| formula | space group | method | result | measured |
|---|---|---|---|---|
| Ga2Se | P-3m1 | r²SCAN+rVV10 | density 5.29 g/cm^3; decomposition energy ΔE_d (compound minus competing phases) 48 meV/atom; cohesive energy 3.33 eV atom⁻¹; electronic DOS g(E_F) 0.11 per eV per atom | Ga2Se (phase not stated): density 5.024 g/cm³ |
| V3NiSb5 | C2/m | r²SCAN+rVV10 | density 7.58 g/cm^3; decomposition energy ΔE_d (compound minus competing phases) 73 meV/atom; cohesive energy 3.93 eV atom⁻¹; electronic DOS g(E_F) 0.43 per eV per atom | - |
| triclinic NbOF | #2 | DFT (r2SCAN) | density 5.15 g/cm^3; decomposition energy ΔE_d (compound minus competing phases) 24 meV/atom; cohesive energy 6.21 eV atom⁻¹ | - |
| hexagonal TiB2 | - | DFT (r2SCAN) | density 4.52 g/cm^3; cohesive energy 6.80 eV atom⁻¹; electronic DOS g(E_F) 0.128 per eV per atom | density 4.5 g/cm³ (whisker), cohesive energy 435 kcal/mol (298 K) |
| Zn2GaO3(NO3) | Pbca | r²SCAN+rVV10 | density 4.41 g/cm^3; decomposition energy ΔE_d (compound minus competing phases) 51 meV/atom; cohesive energy 4.12 eV atom⁻¹ | - |
| monoclinic BeB2C | #5 | DFT (r2SCAN) | density 2.26 g/cm^3; cohesive energy 5.84 eV atom⁻¹; electronic DOS g(E_F) 0.136 per eV per atom | - |
| orthorhombic Pt2Al3Si | #51 | DFT (r2SCAN) | density 8.28 g/cm^3; decomposition energy ΔE_d (compound minus competing phases) 15 meV/atom; cohesive energy 5.35 eV atom⁻¹; electronic DOS g(E_F) 0.35 per eV per atom | - |
| orthorhombic LiY2O3 | #65 | DFT (r2SCAN) | density 5.11 g/cm^3; decomposition energy ΔE_d (compound minus competing phases) 160 meV/atom; cohesive energy 6.12 eV atom⁻¹; electronic DOS g(E_F) 0.20 per eV per atom | - |
| triclinic ScMoN2 | #2 | DFT (r2SCAN) | density 6.68 g/cm^3; decomposition energy ΔE_d (compound minus competing phases) -11 meV/atom; cohesive energy 6.19 eV atom⁻¹ | - |
| HfNi4As4 | Pm | r²SCAN+rVV10 | density 9.12 g/cm^3; decomposition energy ΔE_d (compound minus competing phases) 44 meV/atom; cohesive energy 4.77 eV atom⁻¹; electronic DOS g(E_F) 0.47 per eV per atom | - |
| monoclinic Sr2Zn2TiN4 | #12 | DFT (r2SCAN) | density 5.09 g/cm^3; decomposition energy ΔE_d (compound minus competing phases) 168 meV/atom; cohesive energy 4.16 eV atom⁻¹ | - |
| orthorhombic Bi2Co2O5 | #29 | r²SCAN+U+rVV10 | density 7.54 g/cm^3; decomposition energy ΔE_d (compound minus competing phases) 31 meV/atom | - |